DFT results

We ran PBEsol on GaScY2N4 [Pmmm, No. 47] and found that its bulk modulus is 178 GPa. We ran PBEsol on AlGa4N2As3 [R3m, No. 160] and found that its bulk modulus is 91 GPa. When GaNiLa [C2/m, No. 12] is calculated with PBEsol, the bulk modulus is 77 GPa. We ran SevenNet-l3i5 (machine-learned potential) on Al2Rh3Fe [P4/mmm, No. 123] and found that its bulk modulus is 128 GPa. When lanthanum scandate [P-6m2, No. 187] is calculated with PET-MAD-S 1.6 (machine-learned potential), the bulk modulus is 115 GPa. When ordered NbW0.5Mo0.5 [P4/mmm, No. 123] is calculated with PBEsol, the bulk modulus is 241 GPa. When CuPdSbO [P4/nmm, No. 129] is calculated with HSE06, the bulk modulus is 55 GPa. When CaSrAgGa [F-43m] is calculated with PET-OMAD-S (machine-learned potential), the bulk modulus is 35 GPa. When Ga2Pt4Ca3Sr [C2, No. 5] is calculated with MACE-MPA-0 (machine-learned potential), the bulk modulus is 71 GPa. We ran HSE06 on Cu2Mg2Ca [I4/mmm, No. 139] and found that its bulk modulus is 45 GPa. We ran PET-OMAD-S+D3(BJ) (machine-learned potential) on Cd3BeSeTe3 [P3m1, No. 156] and found that its bulk modulus is 50 GPa. We ran MACE-MPA-0 (machine-learned potential) on AuIr4Lu [F-43m, No. 216] and found that its bulk modulus is 208 GPa. When rutile-type zirconia [P4_2/mnm, No. 136] is calculated with r2SCAN, the bulk modulus is 214 GPa. When ZrO2 (phase not stated) is measured, the bulk modulus is 212 GPa. When Au3Na2KSb2 [R-3m, No. 166] is calculated with PET-OMAD-S (machine-learned potential), the bulk modulus is 30 GPa. When BaMgAu2Al2 [P-3m1] is calculated with HSE06, the bulk modulus is 62 GPa. We ran HSE06 on Au3Sr2Ge [R-3m, No. 166] and found that its bulk modulus is 65 GPa.